TiTaNbN3 (Imm2)
functional: r2SCAN meta-GGA
longest Ta–neighbour distance in the first coordination sphere: 2.182 Å

Ta2O5 (ditantalum pentoxide) (Pmmn), ε_[001] = -0.5%, uniaxial
functional: DFT (PBE)
longest Ta–neighbour distance in the first coordination sphere: 2.226 Å
average Poisson strain: 0.089 %